Simulation summary

Q: What does r²SCAN give for Ba2BiIr3O12 (C2/m)?
A: The nearest-neighbour bond length d(Ir–O) is 1.89 angstrom, the nearest-neighbour bond length d(Bi–O) is 2.19 angstrom and the nearest-neighbour bond length d(Ba–O) is 2.72 angstrom.

Task: estimate the r²SCAN+rVV10 result for AgBa$_2$Sb (Amm2, No. 38).
Answer: nearest-neighbour bond length d(Ag–Sb) 3.10 angstrom, nearest-neighbour bond length d(Ba–Ag) 3.52 angstrom and nearest-neighbour bond length d(Ba–Sb) 3.52 angstrom

Task: estimate the r²SCAN+U result for Br$_6$NpRbSr (P$\bar{3}$1c, No. 163).
Answer: nearest-neighbour bond length d(Np–Br) 2.92 angstrom, nearest-neighbour bond length d(Sr–Br) 3.05 angstrom and nearest-neighbour bond length d(Rb–Br) 3.46 angstrom

Task: estimate the r²SCAN result for Cu$_{10}$Fe$_4$S$_{20}$Sn$_5$Zn (I$\bar{4}$2m, No. 121).
Answer: nearest-neighbour bond length d(Cu–S) 2.29 angstrom, nearest-neighbour bond length d(Fe–S) 2.31 angstrom, nearest-neighbour bond length d(Zn–S) 2.35 angstrom and nearest-neighbour bond length d(Sn–S) 2.44 angstrom

Task: estimate the r²SCAN+U result for CaMg2VF8 (Cmmm).
Answer: nearest-neighbour bond length d(Mg–F) 1.96 angstrom, nearest-neighbour bond length d(V–F) 2.08 angstrom and nearest-neighbour bond length d(Ca–F) 2.21 angstrom

Q: What does r²SCAN give for Au$_5$Cr (Cm, No. 8)?
A: The nearest-neighbour bond length d(Cr–Au) is 2.81 angstrom and the Au–Au nearest-neighbor distance is 2.85 angstrom.

Task: estimate the r²SCAN result for CsRhS$_3$Ti (P2$_1$/m, No. 11).
Answer: nearest-neighbour bond length d(Rh–S) 2.28 angstrom, nearest-neighbour bond length d(Ti–S) 2.40 angstrom and nearest-neighbour bond length d(Cs–S) 3.40 angstrom

Q: What does r²SCAN give for As$_2$MnPd$_7$ (I4/mmm, No. 139)?
A: The nearest-neighbour bond length d(Pd–As) is 2.47 angstrom, the nearest-neighbour bond length d(Mn–Pd) is 2.79 angstrom and the Pd–Pd nearest-neighbor distance is 2.79 angstrom.

Task: estimate the r²SCAN+rVV10 result for Mo$_2$Se$_2$Te$_4$W (P3m1, No. 156).
Answer: nearest-neighbour bond length d(Mo–Se) 2.56 angstrom, nearest-neighbour bond length d(Mo–Te) 2.71 angstrom and nearest-neighbour bond length d(W–Te) 2.71 angstrom

Q: What does r²SCAN give for Au$_4$BiGeLa$_2$ (P$\bar{3}$m1, No. 164)?
A: The nearest-neighbour bond length d(Au–Ge) is 2.88 angstrom, the Au–Au nearest-neighbor distance is 2.92 angstrom, the nearest-neighbour bond length d(Au–Bi) is 2.98 angstrom and the nearest-neighbour bond length d(La–Au) is 3.08 angstrom.

Task: estimate the r²SCAN result for Au$_2$Cu$_3$Pt$_2$ (C2/m, No. 12).
Answer: nearest-neighbour bond length d(Pt–Cu) 2.59 angstrom and nearest-neighbour bond length d(Cu–Au) 2.65 angstrom

Task: estimate the r²SCAN+rVV10 result for K$_2$S$_5$ (P2$_1$2$_1$2$_1$, No. 19).
Answer: S–S nearest-neighbor distance 2.05 angstrom and nearest-neighbour bond length d(K–S) 3.16 angstrom

Task: estimate the r²SCAN result for In$_4$Pd$_2$SrY (Amm2, No. 38).
Answer: nearest-neighbour bond length d(Pd–In) 2.76 angstrom, nearest-neighbour bond length d(Sr–Pd) 3.00 angstrom and nearest-neighbour bond length d(Y–Pd) 3.00 angstrom

Q: What does r²SCAN give for Ag$_4$CaZn (Pmma, No. 51)?
A: The nearest-neighbour bond length d(Ag–Zn) is 2.54 angstrom and the nearest-neighbour bond length d(Ca–Zn) is 2.93 angstrom.

Q: What does r²SCAN give for NaTl (P6$_3$/mmc, No. 194)?
A: The Tl–Tl nearest-neighbor distance is 2.98 angstrom and the nearest-neighbour bond length d(Na–Tl) is 3.39 angstrom.

Q: What does r²SCAN give for Te$_3$V$_2$ (P$\bar{1}$, No. 2)?
A: The nearest-neighbour bond length d(V–Te) is 2.67 angstrom.

Task: estimate the r²SCAN result for Dy$_4$O$_7$S$_3$Si$_2$ (I4$_1$/amd, No. 141).
Answer: nearest-neighbour bond length d(Si–O) 1.62 angstrom, nearest-neighbour bond length d(Dy–O) 2.28 angstrom and nearest-neighbour bond length d(Dy–S) 2.76 angstrom

Task: estimate the r²SCAN+U result for NiCr3O6 (R3).
Answer: nearest-neighbour bond length d(Cr–O) 1.90 angstrom and nearest-neighbour bond length d(Ni–O) 1.99 angstrom

Task: estimate the r²SCAN result for Ge$_2$IrLaNi (P4/nmm, No. 129).
Answer: nearest-neighbour bond length d(Ni–Ge) 2.42 angstrom, nearest-neighbour bond length d(Ir–Ge) 2.50 angstrom and nearest-neighbour bond length d(La–Ge) 3.19 angstrom

Q: What does r²SCAN give for H$_2$HfPo (R3m, No. 160)?
A: The nearest-neighbour bond length d(Hf–H) is 2.10 angstrom, the H–H nearest-neighbor distance is 2.14 angstrom and the nearest-neighbour bond length d(H–Po) is 2.77 angstrom.

Q: What does r²SCAN give for TaV$_2$W$_2$ (R$\bar{3}$m, No. 166)?
A: The W–W nearest-neighbor distance is 2.64 angstrom, the nearest-neighbour bond length d(V–W) is 2.66 angstrom and the nearest-neighbour bond length d(Ta–W) is 2.72 angstrom.

Task: estimate the r²SCAN+rVV10 result for Cl$_3$OPr$_2$ (C2/m, No. 12).
Answer: nearest-neighbour bond length d(Pr–O) 2.34 angstrom and nearest-neighbour bond length d(Pr–Cl) 2.82 angstrom

Q: What does r²SCAN+rVV10 give for C$_{28}$H$_{34}$N$_8$O$_8$S$_2$ (P$\bar{1}$, No. 2)?
A: The nearest-neighbour bond length d(H–N) is 1.01 angstrom, the nearest-neighbour bond length d(C–H) is 1.08 angstrom, the N–N nearest-neighbor distance is 1.26 angstrom, the nearest-neighbour bond length d(C–N) is 1.33 angstrom, the nearest-neighbour bond length d(C–O) is 1.35 angstrom and the C–C nearest-neighbor distance is 1.38 angstrom.

Q: What does r²SCAN give for Si$_2$Y$_2$Zn (C2/m, No. 12)?
A: The Si–Si nearest-neighbor distance is 2.32 angstrom, the nearest-neighbour bond length d(Zn–Si) is 2.40 angstrom, the nearest-neighbour bond length d(Y–Si) is 2.92 angstrom and the nearest-neighbour bond length d(Y–Zn) is 2.98 angstrom.